Computed values

intermetallic Hf2Mn3Ir (R-3m, rhombohedral) was studied in r²SCAN (remark: the magnetic order is undecided), where its largest atomic moment equals 3.09 μB, its magnetisation equals 0.00 T, its size of the spin polarisation at Fermi level equals 0.00 % and its lead of parallel spins over the best other order equals -54 meV per magnetic atom.
CrHf2Ge2TaN8 (P2221) was studied in PBEsol, where its largest atomic moment equals 1.91 μB, its magnetisation equals 0.00 T, its size of the spin polarisation at Fermi level equals 0.00 % and its lead of parallel spins over the best other order equals -13 meV per magnetic atom.
Within r²SCAN, Ni2V8O15 (C2/c) is found to have a largest atomic moment of 1.51 μB, a magnetisation of 0.48 T, a size of the spin polarisation at Fermi level of 100 % and a lead of parallel spins over the best other order of -43 meV per magnetic atom.
Within r2SCAN+rVV10, CuMg2Se6 (copper magnesium selenide) (P-3, trigonal) (remark: the magnetic order is undecided) is found to have a largest atomic moment of 0.21 μB, a magnetisation of 0.03 T, a size of the spin polarisation at Fermi level of 5 % and a lead of parallel spins over the best other order of 0.0 meV per magnetic atom.
V2Mo2Fe2Si5 (Ibam) was studied in PBEsol (remark: the magnetic order is undecided), where its largest atomic moment equals 1.17 μB, its magnetisation equals 0.00 T, its size of the spin polarisation at Fermi level equals 0.00 % and its lead of parallel spins over the best other order equals -2 meV per magnetic atom.
CrNbO4 (P2/c) was studied in r2SCAN+U, where its largest atomic moment equals 2.43 μB, its magnetisation equals 0.00 T and its lead of parallel spins over the best other order equals -2 meV per magnetic atom.
Y2Cu2O5 (yttrium copper oxide) (Pnma, orthorhombic) was studied in r2SCAN+U, where its largest atomic moment equals 0.62 μB, its magnetisation equals 0.00 T and its lead of parallel spins over the best other order equals -42 meV per magnetic atom.
NiReO4 (P2/c) was studied in r²SCAN, where its largest atomic moment equals 1.50 μB, its magnetisation equals 0.19 T, its size of the spin polarisation at Fermi level equals 100 % and its lead of parallel spins over the best other order equals 48 meV per magnetic atom.
Within r²SCAN, TaS2 (tantalum disulphide) (P6_3/mmc, hexagonal) (remark: the magnetic order is undecided) is found to have a largest atomic moment of 0.33 μB, a magnetisation of 0.14 T, a size of the spin polarisation at Fermi level of 55 % and a lead of parallel spins over the best other order of 1 meV per magnetic atom.
Within r2SCAN+U, ZnNiPdO4 (zinc nickel palladium oxide) (P2/m, monoclinic) is found to have a largest atomic moment of 1.70 μB, a magnetisation of 0.00 T and a lead of parallel spins over the best other order of -8.6 meV per magnetic atom.
Within r²SCAN, CuMo2O7 (copper molybdenum oxide) (C2, monoclinic) is found to have a largest atomic moment of 0.60 μB, a magnetisation of 0.00 T and a lead of parallel spins over the best other order of -40.5 meV per magnetic atom.
PbCoSiO4 (Cc, monoclinic) was studied in r2SCAN+U, where its largest atomic moment equals 2.50 μB, its magnetisation equals 0.00 T and its lead of parallel spins over the best other order equals -2 meV per magnetic atom.